Within r2SCAN, HfZr2Ni4Sb4 (I-42m, no. 121) is found to have a highest polar longitudinal optical phonon frequency of 255 1/cm.

WMo3Se4S4 (P3m1, no. 156) was studied in r2SCAN with spin–orbit coupling (remark: The undoped crystal's own electrons and holes change the coefficient by 10 μV/K or more up to 10¹⁸ per cm³ at 600 K and up to 10¹⁹ at 900 K, and the second set's often at heavier doping and lower temperature too. Those values hang on the gap, and on giving electrons and holes the same relaxation time. r2SCAN usually makes a gap too narrow. HSE06 gives these bands a gap of 0.90 eV), where its Seebeck coefficient Sa of the undoped material at room temperature equals -287 μV K⁻¹, its Seebeck coefficient Sa of the undoped material at 600 K equals -140 μV K⁻¹ and its Seebeck coefficient Sa of the undoped material at 900 K equals -89 μV K⁻¹.